First-principles data

Q: What does RPBE give for Mn on the Al site at the coincidence interface between Al₃Sc(111) and O-terminated α-quartz SiO₂(0001) (interfacial solute density of one atom per 0.87 nm², 3:4 surface cells in coincidence at 30°, SiO₂ side strained by 1.7% and 1.7%) (remark: the same calculation in r2SCAN missed its lab check; an idealized interface, with no sites tried inside the SiO2; the partner has distorted; a lower structure may exist; the conductor would break within itself first; the fracture surfaces are metastable; the bare oxygen-rich face may have a lower form)?
A: The change in ideal work of separation per segregant atom, Rice-Wang thermodynamic model, segregant on the Al₃Sc fracture surface (negative if embrittling) is 0.21 eV.

Task: estimate the RPBE result for Cl at the coincidence-site-lattice interface Cu(111)/bcc Ta(110) (interfacial solute density of one atom per 0.78 nm², 14:10 surface cells in coincidence at 10.2°, tantalum layer strained by 3.1% and -2.7%) (remark: the same calculation in r2SCAN missed its lab check; an idealized interface, with no sites tried inside the Ta; the conductor would break within itself first).
Answer: Rice-Wang change in work of separation per solute atom, solute on the Cu fracture surface (negative if embrittling) -2.42 eV